compound	symmetry	theory	vibrationally corrected equilibrium volume at 300 K (machine learning interatomic potential) [Å3/atom]
monoclinic YWN$_{3}$	C2/c	a learned potential, at 300 K with vibrations, on a structure that the potential relaxed and DFT didn't	14.70